| Compound | Case | Functional | Remark | Result |
|---|---|---|---|---|
| bare TiN(100) | ordered monolayer of the phosphonic acid C12H11O3P (R-PO(OH)2 → RPO3H* + ½ H2, R = biphenyl-4-yl), 3.2 molecules per nm², 2 per cell | optB88-vdW on rev-vdW-DF2 geometries | this kind of calculation missed its lab check; such changes were mostly too negative; noisy by about 0.05 eV | work function shift ΔΦ on coating -0.31 eV |
| clean Cu(100) single-crystal surface | ordered monolayer of the phosphonic acid C4H11O3P (R-PO(OH)2 → RPO3* + H2, R = butyl), coverage 4.51 molecules nm⁻², 2 per surface cell | optB88-vdW on rev-vdW-DF2 geometries | this kind of calculation missed its lab check; such changes were mostly too negative; noisy by about 0.05 eV | work function shift ΔΦ on coating 0.02 eV |
| hydroxylated (0001) surface of α-quartz SiO$_2$ (geminal silanols, 9.7 OH/nm²) | ordered monolayer of the silanetriol C2H8O3Si (O-H* + R-Si(OH)3 → O-Si(OH)2R* + H2O, R = ethyl), coverage 3.25 molecules nm⁻², 2 per surface cell | r2SCAN+rVV10 on rev-vdW-DF2 geometries | this kind of calculation missed its lab check; such changes were mostly too negative; the silanes aren't cross-linked | coating-induced work function change Δφ from the vacuum level shift under flat-band conditions -0.91 eV |
| clean Mo(110) single-crystal surface | ordered monolayer of the sulfonic acid C12H26O3S (R-SO3H → RSO3* + ½ H2, R = dodecyl), coverage 4.77 molecules nm⁻², 1 per surface cell | optB88-vdW on rev-vdW-DF2 geometries | this kind of calculation missed its lab check; such changes were mostly too negative; noisy by about 0.05 eV | work function shift ΔΦ on coating -3.06 eV |